1. glassy InGaZnO4, Ga atom (bonded to 5 O; 3.96 Å from the defect) at interstitial H (charge +1; as a hydroxyl; nearest metals In at 2.5 Å, Ga at 2.6 Å, Ga at 2.7 Å, Zn at 2.7 Å and In at 3.0 Å): DFT-r2SCAN (remark: not checked against measurements; a learned potential made the glass; without the cell's charged background, about 0.2 eV higher per unit of positive charge; with the core hole its sign may differ) Ga 1s XPS binding energy shift (initial-state approximation) referenced to the mean of all Ga sites in the defect-free film 0.44 eV, initial-state Ga 1s core-level shift (CLS) from the same atom's binding energy in the pristine structure 0.03 eV
2. amorphous InGaZnO_x (In/Ga/Zn molar ratio 1/3/2), Ga atom (bonded to 4 O; 3.91 Å from the defect) at interstitial H (charge -1; as a hydroxyl; nearest metals Zn at 2.5 Å, In at 2.7 Å, Ga at 2.8 Å, In at 2.8 Å and In at 3.0 Å): DFT-r2SCAN (remark: not checked against measurements; a learned potential made the glass; metals trap two of the electrons, and in HSE06 such forms are almost never as stable as charge +1; includes a lasting rearrangement of the glass; without the cell's charged background, about 0.2 eV higher per unit of positive charge; with the core hole its sign may differ) Ga 1s XPS binding energy shift (initial-state approximation) referenced to the mean of all Ga sites in the defect-free film 0.09 eV, initial-state Ga 1s core-level shift (CLS) from the same atom's binding energy in the pristine structure 0.07 eV